Simulation summary

V4Rh5 (space group I4/mmm); r2SCAN; electronic density of states at the Fermi level N(EF) 0.84 per eV per atom
Cs2Rb2HgSb2 (space group R-3m); r2SCAN+rVV10; main component Vzz of the EFG tensor at Cs 8.95 ×10²¹ V/m²; Cs-site field-gradient asymmetry parameter 0.00; modulus of the cesium nuclear quadrupole coupling e²Qq/h 0.743 MHz; Cs NQR frequency ν_NQR (highest line) 0.159 MHz; main component Vzz of the EFG tensor at Rb 1.45 ×10²¹ V/m²; Rb-site field-gradient asymmetry parameter 0.00
Ni6CuAl5 (space group Immm); r2SCAN; electronic density of states at the Fermi level N(EF) 0.47 per eV per atom
Y3Sb5O12 (space group I-43m); r2SCAN; shear modulus 47.2 GPa; Young's modulus of elasticity 116 GPa; Poisson's ratio 0.23; crystal density 5.65 g/cc; incompressibility K 71.8 GPa; universal anisotropy 0.11
Rb5P4 (space group C2/m); HSE06; calculated bandgap 0.7 eV
Rb2NiBr2Cl4 (space group I4/mmm); r2SCAN+U+rVV10; volume per atom 26 Å3/atom
Fe5Ni6Pd (space group Cmmm); r2SCAN; saturation magnetisation μ_0M_s 1.63 T; spin polarization P at the Fermi energy -58 %
ScTi2Se4 (space group C2/m); r2SCAN; net spin moment 0.0 μ_B/atom
LiPdPtGa (space group I-4m2); r2SCAN; mean net atomic charge of Li from Bader analysis 0.85 e; mean net atomic charge of Pd from Bader analysis -0.48 e; mean net atomic charge of Pt from Bader analysis -1.04 e; mean net atomic charge of Ga from Bader analysis 0.67 e
C2H7N4O5PZn (space group P2_1/c); r2SCAN+rVV10; electron effective mass me* along the c direction 3.1 mₑ; me* along b 12 mₑ; electron effective mass perpendicular to the bc plane 30 mₑ
La4IrCu3 (space group Pmm2), 193Ir Mössbauer spectrum; r2SCAN; δIS (Ir, rel. to Ir metal) 2.39 mm/s
Tl4SeClF (space group P21/m); r2SCAN+rVV10; main component Vzz of the EFG tensor at Se 3.06 ×10²¹ V/m²; Se-site field-gradient asymmetry parameter 0.77; main component Vzz of the EFG tensor at Cl -1.53 ×10²¹ V/m²; Cl-site field-gradient asymmetry parameter 0.10; modulus of the chlorine nuclear quadrupole coupling e²Qq/h 3.02 MHz; Cl NQR frequency ν_NQR (highest line) 1.51 MHz